Calculated properties

Calculations on Zn(C2H5)2F(ads) → Zn(C2H5)F(ads) + C2H5(ads) on Ru(0001) with RPBE//rev-vdW-DF2 (remark: this method puts whole depositions too far uphill) yield a reaction energy (each species adsorbed separately) of -0.91 eV. Calculations on the etch step (*Br)2(*O)2HfBr2 → the surface without it + HfBr4(g) (HfBr4 leaving; once the site has reacted with 4 HBr) on bare a-HfO2 slab (1.19 nm² surface cell) with RPBE//r2SCAN+rVV10 (remark: not checked against measurements; a lower path may exist; it's only for a move to another site; one patch of a glass that a learned potential made; the saddle may be that of another motion) yield an activation barrier (from an intermediate) of 0.45 eV and a reverse barrier (from an intermediate) of 0.95 eV. Calculations on the (110) APB in AlSb in F-43m (normal strain of −3% across the plane (negative = compressive), σ⊥ held at the resulting value and its work included, one per 30 Å in a periodic cell) with TASK on r2SCAN geometries (remark: not checked against measurements) yield a calculated band gap narrowing of 0.434 eV, a valence band edge relative to the perfect crystal's of 0.342 eV and a conduction band edge relative to the perfect crystal's of -0.092 eV. With LAK on r2SCAN geometries, we obtain for an O atom (bonded to 3 In and 1 Zn; 3.32 Å from the defect) at an O vacancy holding two H (charge 0; as two H on metals; the missing O was bonded to 2 In and 2 Ga; nearest metals Ga at 1.8 Å, In at 2.1 Å, Ga at 2.4 Å, In at 2.5 Å and In at 3.6 Å) in a-InGaZnO4 obtained at a quenching rate of 270 K ps⁻¹ (remark: such values missed their lab check; a learned potential made the glass) a quadrupole coupling C_Q of ¹⁷O of 1.69 MHz.